{"formula": "Mg2ScPd2", "sg": "C2/m", "xc": "MACE-MPA-0 (machine-learned potential)", "softest optical mode frequency at q = 0 (negative if unstable) [cm-1]": 74.23}
{"formula": "ScIn3S6", "sg": "R3", "xc": "SevenNet-l3i5 (machine-learned potential)", "softest optical mode frequency at q = 0 (negative if unstable) [cm-1]": 54.09}